Simulation summary

formula & case & theory & remark & soft-mode frequency along a [cm-1] & soft-mode frequency along b [cm-1] & soft-mode frequency along c [cm-1] & soft-mode share of the ionic permittivity along a & soft-mode share of the ionic permittivity along b & soft-mode share of the ionic permittivity along c \\
\hline
anatase TiO2 & (100) film at +1% biaxial strain, space group Imma, the ideal anatase cell's axes & PBEsol & the same calculation in r2SCAN+rVV10 missed its lab check; r2SCAN+rVV10 missed a lab check of how strain shifts anatase's soft mode & 244 & 200 & 318 & 0.78 & 0.89 & 1 \\
Mg-doped rutile TiO$_2$ with 1 Mg replacing Ti and 1 O vacancy per 8 formula units & (110) film with in-plane lattice fixed to SnO$_2$, most favorable arrangement found, P1 symmetry, a ≤ b in the ideal rutile frame & r²SCAN+rVV10 & this method missed its lab check; for one orientation of the dopants; the cell is polar, so this may be a frozen ferroelectric's response; r2SCAN+rVV10 missed a lab check of how strain shifts anatase's soft mode; undoped rutile TiO2 comes out much too soft & 186 & 186 & 291 & 0.15 & 0.12 & 0.19 \\
perovskite BaZrO3 & (001) film at +1% biaxial strain, space group Fmmm, pseudocubic axes a ≤ b & r²SCAN+rVV10 & this method missed its lab check; its symmetry isn't settled; r2SCAN+rVV10 missed a lab check of how strain shifts anatase's soft mode & 105 & 102 & 110 & 0.59 & 0.61 & 0.48 \\
(In, F) co-doped anatase TiO$_2$ (1 In_Ti + 1 F_O in 8 f.u.) & lowest arrangement found, stress-free, space group Cmm2, the ideal anatase cell's axes a ≤ b & PBEsol & the same calculation in r2SCAN+rVV10 missed its lab check & 246 & 104 & 337 & 0.39 & 0.32 & 0.55 \\